DFT results

Q: What does r2SCAN+rVV10 give for a sheet of Cu2CrS4 (I-42m) (1 layer)?
A: The energy of cleavage is 0.3 J m⁻².